PBEsol run on amorphous SiO2 with 4.1 OH per nm², band of the antisymmetric Si-O stretch of O bonded to two Si (mixed with the Si-O stretch of OH bonded to Si; bend of OH bonded to Si; the lower in wavenumber of 2 such; 2 modes per cell) at the reacting site after the step O-H* + O-Si(nPr)Cl2* → (O)2Si(nPr)Cl* + HCl (earlier: Si(nPr)Cl3 binds at O-H and loses Cl as HCl), 1.5 nm² cell (remark: such values missed their lab check in r2SCAN+rVV10; one small patch, and a learned potential made the glass; the product may have lower forms) finished: ω_harm (intensity-weighted mean) = 929 cm^-1